| formula | case | method | DOS near E$_{F}$ (about ±0.4 eV) [states/eV per atom] |
|---|---|---|---|
| rock-salt SnAs | neutral Sn-on-As antisite defect, supercell of 32 atoms | PBE+D3(BJ) | 0.378 |